[PBEsol on r²SCAN+rVV10 geometries] perovskite CaTiO3:Ba,Hf (1 Ba_Ca + 1 Hf_Ti per 8 f.u.), one quasirandom arrangement, vanishing stress tensor, sp. gr. P1, pseudocubic directions labeled so that a ≤ b ≤ c (remark: not checked against measurements): average Born effective charge of Ti along the a axis = 6.56 e, mean Born effective charge Z*_bb of Ti = 6.05 e, average c-axis Born charge of titanium = 5.82 e, average Born effective charge of Hf along the a axis = 6.15 e, mean Born effective charge Z*_bb of Hf = 6.25 e, average c-axis Born charge of hafnium = 6.15 e
[PBEsol on r²SCAN+rVV10 geometries] (Ga + Sb)-doped rutile TiO2 (16-f.u. cell, Ti sites substituted with 1 Ga and 1 Sb), putative ground state (lowest found), stress-free, Fmm2, axes of the ideal rutile cell, a ≤ b (remark: not checked against measurements): average Born effective charge of Ti along the a axis = 6.06 e, mean Born effective charge Z*_bb of Ti = 6.06 e, average c-axis Born charge of titanium = 7.49 e, average Born effective charge of Sb along the a axis = 5.86 e, mean Born effective charge Z*_bb of Sb = 5.86 e, average c-axis Born charge of antimony = 5.47 e
[PBEsol on r²SCAN+rVV10 geometries] perovskite BaTiO3 with 3 La for Ba and 3 Al for Ti in 8 formula units, one quasi-random cell, stress-free, space group Cm, pseudocubic axes a ≤ b ≤ c (remark: not checked against measurements): average Born effective charge of Ti along the a axis = 6.11 e, mean Born effective charge Z*_bb of Ti = 6.71 e, average c-axis Born charge of titanium = 6.71 e, average Born effective charge of Al along the a axis = 3.98 e, mean Born effective charge Z*_bb of Al = 3.33 e, average c-axis Born charge of aluminum = 3.33 e
[PBEsol on r²SCAN+rVV10 geometries] (Mg + W)-doped rutile TiO2 (16-f.u. cell, Ti sites substituted with 1 Mg and 1 W), putative ground state (lowest found), stress-free, Fmm2, axes of the ideal rutile cell, a ≤ b (remark: not checked against measurements): average Born effective charge of Ti along the a axis = 6.15 e, mean Born effective charge Z*_bb of Ti = 6.15 e, average c-axis Born charge of titanium = 7.46 e, average Born effective charge of W along the a axis = 8.67 e, mean Born effective charge Z*_bb of W = 8.67 e, average c-axis Born charge of tungsten = 8.25 e